Computed values

1. shandite-type Tl2Pd3S2: r2SCAN meta-GGA elastic constant C33 90.74 GPa, elastic constant C44 19.29 GPa, Poisson's ratio (Hill average) 0.380, longitudinal speed of sound in a polycrystal 2.964 km/s, transverse speed of sound in a polycrystal 1.305 km/s, elastic Debye temperature 161.0 K
2. tetragonal AuPdSrAs2 (P4/nmm): DFT (PBEsol) elastic constant C33 144.5 GPa, elastic constant C44 29.85 GPa, Poisson's ratio (Hill average) 0.363, longitudinal speed of sound in a polycrystal 3.869 km/s, transverse speed of sound in a polycrystal 1.796 km/s, elastic Debye temperature 220.5 K
3. rhombohedral Hf2Mg3 (R-3m): DFT (PBEsol) elastic constant C33 127.2 GPa, elastic constant C44 19.12 GPa, Poisson's ratio (Hill average) 0.310, longitudinal speed of sound in a polycrystal 3.834 km/s, transverse speed of sound in a polycrystal 2.012 km/s, elastic Debye temperature 238.4 K
4. tetragonal BiIn2Ti5 (I4/mmm): DFT (PBEsol) elastic constant C33 157.4 GPa, elastic constant C44 88.46 GPa, Poisson's ratio (Hill average) 0.281, longitudinal speed of sound in a polycrystal 4.993 km/s, transverse speed of sound in a polycrystal 2.754 km/s, elastic Debye temperature 347.0 K
5. tetragonal Hf4MgN5 (I4/m): DFT (PBEsol) elastic constant C33 590.2 GPa, elastic constant C44 157.8 GPa, Poisson's ratio (Hill average) 0.213, longitudinal speed of sound in a polycrystal 6.472 km/s, transverse speed of sound in a polycrystal 3.909 km/s, elastic Debye temperature 575.3 K
6. tetragonal Mg4Ca8Sr (I4/mmm): DFT (PBEsol) elastic constant C33 35.34 GPa, elastic constant C44 8.68 GPa, Poisson's ratio (Hill average) 0.305
7. Nb4GaGe (P4/mcc): DFT (PBEsol) elastic constant C33 268.7 GPa, elastic constant C44 122.7 GPa, Poisson's ratio (Hill average) 0.276, longitudinal speed of sound in a polycrystal 6.115 km/s, transverse speed of sound in a polycrystal 3.399 km/s, elastic Debye temperature 441.2 K
8. tetragonal Al2Sc2La (P4/mbm): DFT (PBEsol) elastic constant C33 129.3 GPa, elastic constant C44 54.26 GPa, Poisson's ratio (Hill average) 0.218, longitudinal speed of sound in a polycrystal 5.513 km/s, transverse speed of sound in a polycrystal 3.309 km/s, elastic Debye temperature 387.4 K
9. tetragonal Rh2Mg2Sr (I4/mmm): HSE12s elastic constant C33 112.0 GPa, elastic constant C44 29.46 GPa, Poisson's ratio (Hill average) 0.320
10. monoclinic AlCu3Pt4 (C2/m): DFT (PBEsol) (remark: doubtful: it relaxed to a cell whose proportions differ from the given one's by over 8%) elastic constant C33 238.3 GPa, elastic constant C44 109.5 GPa, Poisson's ratio (Hill average) 0.353, longitudinal speed of sound in a polycrystal 4.548 km/s, transverse speed of sound in a polycrystal 2.169 km/s, elastic Debye temperature 305.7 K
11. rhombohedral Nb3C2 (R-3c): DFT (PBEsol) elastic constant C33 448.3 GPa, elastic constant C44 147.0 GPa, Poisson's ratio (Hill average) 0.283, longitudinal speed of sound in a polycrystal 7.609 km/s, transverse speed of sound in a polycrystal 4.183 km/s, elastic Debye temperature 594.4 K
12. tetragonal WNbTa2C4 (P4mm): DFT (PBEsol) elastic constant C33 788.0 GPa, elastic constant C44 164.1 GPa, Poisson's ratio (Hill average) 0.244, longitudinal speed of sound in a polycrystal 6.938 km/s, transverse speed of sound in a polycrystal 4.039 km/s, elastic Debye temperature 604.0 K
13. hexagonal AlHf2 (P63/mmc): HSE06 hybrid DFT elastic constant C33 225.9 GPa, elastic constant C44 75.66 GPa, highest zone-centre vibration of the computed cell 305.9 cm⁻¹, Poisson's ratio (Hill average) 0.259, longitudinal speed of sound in a polycrystal 4.415 km/s, transverse speed of sound in a polycrystal 2.519 km/s
14. hexagonal Bi3Au3Ba (P63/m): DFT (PBEsol) elastic constant C33 92.04 GPa, elastic constant C44 22.37 GPa, Poisson's ratio (Hill average) 0.360, longitudinal speed of sound in a polycrystal 2.512 km/s, transverse speed of sound in a polycrystal 1.174 km/s, elastic Debye temperature 130.3 K
15. trigonal Mo2V3ZrN6 (P3m1): HSE06 hybrid DFT elastic constant C33 788.6 GPa, elastic constant C44 236.6 GPa, Poisson's ratio (Hill average) 0.263
16. tetragonal Al4AgNi3 (P4/mmm): DFT (PBEsol) elastic constant C33 180.0 GPa, elastic constant C44 89.12 GPa, Poisson's ratio (Hill average) 0.311, longitudinal speed of sound in a polycrystal 6.088 km/s, transverse speed of sound in a polycrystal 3.188 km/s, elastic Debye temperature 454.3 K
17. hexagonal AlLa6Te2 (P-62m): DFT (PBEsol) elastic constant C33 67.06 GPa, elastic constant C44 24.42 GPa, Poisson's ratio (Hill average) 0.334, longitudinal speed of sound in a polycrystal 3.391 km/s, transverse speed of sound in a polycrystal 1.694 km/s, elastic Debye temperature 180.8 K
18. tetragonal Si3Ge2Sn (I-4m2): DFT (PBEsol) elastic constant C33 119.3 GPa, elastic constant C44 55.54 GPa, Poisson's ratio (Hill average) 0.244, Vickers hardness (empirical estimate) 6.854 GPa
19. rhombohedral GaRu4Nb3 (R-3m): HSE06 hybrid DFT elastic constant C33 376.7 GPa, elastic constant C44 39.54 GPa, Poisson's ratio (Hill average) 0.388
20. tetragonal BSi2P (I-42d): r2SCAN meta-GGA elastic constant C33 234.4 GPa, elastic constant C44 126.8 GPa, Poisson's ratio (Hill average) 0.170, Vickers hardness (empirical estimate) 16.11 GPa, longitudinal speed of sound in a polycrystal 10.01 km/s, transverse speed of sound in a polycrystal 6.308 km/s
21. tetragonal AuFe2Zr3 (P4/mmm): DFT (PBEsol) elastic constant C33 227.4 GPa, elastic constant C44 45.68 GPa, Poisson's ratio (Hill average) 0.371, longitudinal speed of sound in a polycrystal 4.737 km/s, transverse speed of sound in a polycrystal 2.142 km/s, elastic Debye temperature 282.0 K
22. La2PbI2 (R-3m): rVV10 elastic constant C33 31.26 GPa, elastic constant C44 11.47 GPa, Poisson's ratio (Hill average) 0.282
23. tetragonal InCo2Ti2 (P4/mbm): DFT (PBEsol) elastic constant C33 256.2 GPa, elastic constant C44 62.71 GPa, Poisson's ratio (Hill average) 0.319, longitudinal speed of sound in a polycrystal 5.680 km/s, transverse speed of sound in a polycrystal 2.926 km/s, elastic Debye temperature 403.2 K
24. trigonal MoTa2Si2C5 (P3m1): DFT (PBEsol) elastic constant C33 361.2 GPa, elastic constant C44 54.30 GPa, Poisson's ratio (Hill average) 0.332